First-principles data

[r²SCAN+rVV10] AgO₃Te in P2₁/m, #11: volume = 13.6 A^3/atom